Computed values

Q: What does r2SCAN give for SnCoZr [P-62m]?
A: The ρ × λ (worst axis) is 203 ×10⁻¹⁶ Ω m².

Q: What does r2SCAN give for PtNa3H4 [Cmcm]?
A: The ρ × λ (worst axis) is 133 ×10⁻¹⁶ Ω m².

Task: estimate the r2SCAN result for Rh3Te2 [P21/m].
Answer: ρ × λ (worst axis) 76.2 ×10⁻¹⁶ Ω m²

Task: estimate the r2SCAN result for InIrLa [Pnma].
Answer: ρ × λ (worst axis) 41.9 ×10⁻¹⁶ Ω m²

Q: What does r2SCAN give for Au8Ag2Nb [C2/m]?
A: The ρ × λ (worst axis) is 41.6 ×10⁻¹⁶ Ω m².

Task: estimate the r2SCAN+rVV10 result for In9SnTe6 [I4/m].
Answer: ρ × λ (worst axis) 85.8 ×10⁻¹⁶ Ω m²

Task: estimate the r2SCAN result for orthorhombic Co2P.
Answer: ρ × λ (worst axis) 90.4 ×10⁻¹⁶ Ω m²

Q: What does r2SCAN give for InAg2La [P63/mmc]?
A: The ρ × λ (worst axis) is 18.2 ×10⁻¹⁶ Ω m².

Task: estimate the r2SCAN result for Zn7Ni3 [C2/m].
Answer: ρ × λ (worst axis) 10.2 ×10⁻¹⁶ Ω m²

Task: estimate the r2SCAN+rVV10 result for Bi4Ti [P4/mcc].
Answer: ρ × λ (worst axis) 25.4 ×10⁻¹⁶ Ω m²

Q: What does r2SCAN give for Nb2SnAgS4 [P-3m1]?
A: The ρ × λ (worst axis) is 94.1 ×10⁻¹⁶ Ω m².

Task: estimate the r2SCAN result for La8IrIn2 [C2/m].
Answer: ρ × λ (worst axis) 36.3 ×10⁻¹⁶ Ω m²

Q: What does r2SCAN give for Pt2MgScBa [I-4m2]?
A: The ρ × λ (worst axis) is 27.2 ×10⁻¹⁶ Ω m².

Q: What does r2SCAN give for rhombohedral Th2Fe7 [R-3m]?
A: The ρ × λ (worst axis) is 25.7 ×10⁻¹⁶ Ω m² and the spin polarization of the current is 6 %.

Q: What does r2SCAN give for YGaGe [P3m1]?
A: The ρ × λ (worst axis) is 66.1 ×10⁻¹⁶ Ω m².

Q: What does r2SCAN give for Ir3MnTi4 [I4/mmm]?
A: The ρ × λ (worst axis) is 15.5 ×10⁻¹⁶ Ω m².

Q: What does r2SCAN give for YMgAu [P-62m]?
A: The ρ × λ (worst axis) is 24.7 ×10⁻¹⁶ Ω m².

Task: estimate the r2SCAN+U result for MgMnSbO6 [P-31c].
Answer: ρ × λ (worst axis) 58.7 ×10⁻¹⁶ Ω m² and spin polarization of the current 100 %

Q: What does r2SCAN give for AlPt9Hf2 [P4/mmm]?
A: The ρ × λ (worst axis) is 34.6 ×10⁻¹⁶ Ω m².

Q: What does r2SCAN give for AlGa3Pt4 [R3]?
A: The ρ × λ (worst axis) is 29.2 ×10⁻¹⁶ Ω m².

Q: What does r2SCAN give for Zn10Ni2Y [Fmmm]?
A: The ρ × λ (worst axis) is 15.1 ×10⁻¹⁶ Ω m².

Q: What does r2SCAN give for CuNi2Sb [I4/mmm]?
A: The ρ × λ (worst axis) is 7.69 ×10⁻¹⁶ Ω m².

Task: estimate the r2SCAN result for AlTi2 [P63/mmc].
Answer: ρ × λ (worst axis) 15.5 ×10⁻¹⁶ Ω m²

Task: estimate the r2SCAN result for RuMoP [P-62m].
Answer: ρ × λ (worst axis) 27.5 ×10⁻¹⁶ Ω m² and spin polarization of the current 10 %